DFT (PBEsol) run on RhCoZnSn (110) in F-43m, cubic, 4.3 Å thick layer finished: E_surf = 1.5 J m-2
HISS run on Zr3RhGa5 (10-10) in P-62m, hexagonal, 22.9 Å thick layer (remark: doubtful: it includes the strain energy of another functional's geometry) finished: E_surf = 1.6 J m-2
rev-vdW-DF2 run on GaAl2B2As5 in R3m, (11-20) surface, 3.8 Å film (remark: doubtful: it includes the strain energy of another functional's geometry) finished: E_surf = 0.6 J m-2
MS-PBEl run on HgP2 (11-20) in Cm, monoclinic, 6.7 Å thick layer (remark: doubtful: it includes the strain energy of another functional's geometry) finished: E_surf = 0.3 J m-2